DFT (r2SCAN) gives Re on Ga's site in luzonite Ga3AlAs4 (P-43m) (an ordered alloy) a shortest Re–As bond length, q = -1 of 2.41 Å and an off-center distance of the Re dopant, charge state -1 of 0.11 Å.
r²SCAN+rVV10 gives rhenium incorporated on the arsenic sublattice in monoclinic As2Te3 (4i Wyckoff site, 6 Te neighbours, mean distance 2.87 Å) (remark: this charge state isn't settled) a shortest Re–As bond length, q = -2 of 2.44 Å and an off-center distance of the Re dopant, charge state -2 of 0.57 Å.